Computed values

When the (110) surface of BN (F-43m) (7.7 Å film) is calculated with GLLB-SC, the theoretical band-gap energy is 4.81 eV. When bulk BN (zincblende, F-43m) is measured, the band gap is 6.36 eV (298 K).
When a Te_P center in Cu2HfP2 (P-3m1, #164) (1 in 12) is calculated with PBE, the density of states within about 0.4 eV of the Fermi energy is 0.186 states/eV per atom.